Computed values

| crystal | space group | system | method | remark | result |
|---|---|---|---|---|---|
| NbCrC(100) surface | #129 | 6.2 Å thick film | PBEsol | - | density of states within about 0.2 eV of the Fermi level 0.701 states/eV per atom; spin polarisation near the Fermi level 1.25 %; largest spin moment on one atom 0.900 μB |
| TiS (titanium(II) sulfide) | #187 | - | PBE | - | density of states within about 0.4 eV of the Fermi level 0.347 states/eV per atom |
| KLiNb2O6 | #146 | - | PBE0 | - | calculated band gap 4.89 eV |
| wurtzite AlN | P63mc | C substituting for N, 1 in 18 | PBE+D3 | doubtful: it includes the strain energy of another functional's geometry | substitution energy 4.81 eV |